Simulation summary

Sb2Se3 (antimony selenide), substitutional S on the Se site (S(Se)) (site 1 of 2) in a sheet, 1 in 18; HISS (remark: doubtful: the result may have an error that comes from the set-up or the analysis); CBM depth below vacuum: 3.68 eV